formula, symmetry, measured, theory, result
GaZnGd, P63mc, -, r²SCAN, ρ 7.93 g/cc; decomposition energy ΔE_d (compound minus competing phases) -55 meV per atom; atomization energy per atom 3.41 eV per atom; DOS at the Fermi level 0.10 per eV per atom
ZrP2, Pa-3, ZrP2 (Pnma): density 5.098 g/cm³ (X-ray), GGA-PBE, ρ 4.00 g/cc; decomposition energy ΔE_d (compound minus competing phases) 491 meV per atom; atomization energy per atom 4.91 eV per atom
SbAs3Te6, Pm, -, r²SCAN+D3, ρ 6.20 g/cc; decomposition energy ΔE_d (compound minus competing phases) 21 meV per atom
Mn3SrO4, Pm-3m, -, r²SCAN, ρ 5.24 g/cc; decomposition energy ΔE_d (compound minus competing phases) 242 meV per atom; atomization energy per atom 4.81 eV per atom
Co3NaO6, Cm, -, r²SCAN+U, ρ 4.29 g/cc; decomposition energy ΔE_d (compound minus competing phases) 42 meV per atom
CuLaGe, P63/mmc, -, r²SCAN, ρ 6.91 g/cc; atomization energy per atom 4.65 eV per atom; DOS at the Fermi level 0.19 per eV per atom
Se, P-3m1, Se (P3121): cohesive energy 227.1 kJ/mol (atomisation enthalpy at 298 K); Se (phase not stated): density 4.79 g/cm³ (one of several solid forms), GGA-PBE, ρ 5.00 g/cc; decomposition energy ΔE_d (compound minus competing phases) 172 meV per atom; atomization energy per atom 2.46 eV per atom
Ti3MnO6, P1, -, r²SCAN+U, ρ 4.52 g/cc; decomposition energy ΔE_d (compound minus competing phases) 17 meV per atom
Cm2NiRu3, R-3m, -, r²SCAN, ρ 13.67 g/cc; decomposition energy ΔE_d (compound minus competing phases) -4 meV per atom; atomization energy per atom 5.44 eV per atom; DOS at the Fermi level 0.89 per eV per atom
pilsenite (Bi4Te3), -, density 8.45 g/cm³ (pilsenite), r²SCAN+rVV10, ρ 8.35 g/cc; decomposition energy ΔE_d (compound minus competing phases) -8 meV per atom; atomization energy per atom 2.73 eV per atom; DOS at the Fermi level 0.02 per eV per atom
VLi3O4, I-42m, -, r²SCAN, ρ 2.69 g/cc; decomposition energy ΔE_d (compound minus competing phases) 17 meV per atom; atomization energy per atom 5.13 eV per atom
Dion–Jacobson layered perovskite NbTi2La2CsO10, -, -, GGA-PBE, ρ 5.18 g/cc; decomposition energy ΔE_d (compound minus competing phases) 50 meV per atom; atomization energy per atom 6.65 eV per atom
CoIBr, I212121, -, r²SCAN+U, ρ 4.18 g/cc; decomposition energy ΔE_d (compound minus competing phases) 1 meV per atom
GaTiAu2, Fm-3m, -, GGA-PBE, ρ 12.47 g/cc; decomposition energy ΔE_d (compound minus competing phases) 79 meV per atom; atomization energy per atom 3.82 eV per atom; DOS at the Fermi level 0.50 per eV per atom
spinel Co2SiO4, -, density 5.17 g/cm³ (spinel), r²SCAN+U, ρ 5.15 g/cc
Al7Pt4Ni5, P-43m, -, GGA-PBE, ρ 9.84 g/cc; decomposition energy ΔE_d (compound minus competing phases) 64 meV per atom; atomization energy per atom 5.11 eV per atom; DOS at the Fermi level 0.54 per eV per atom